{"formula": "4H-SiC", "sg": "P63mc", "case": "C on Si's site next to a vacancy of Si, 4H polytype, charge -3, spin 1/2, on the hexagonal site of Si and the quasi-cubic site of Si, about Cs symmetry, nucleus: C with 1 C at 1.57 Å and 2 Si at 1.88 Å, with the most spin", "xc": "DD-PBE0 on HSE06 geometries", "A_iso(¹³C) [MHz]": 112, "dipolar ¹³C hyperfine coupling constant T (A∥ = a_iso + 2T) [MHz]": 64.9, "Voronoi atomic spin population ρ [electrons]": 0.713}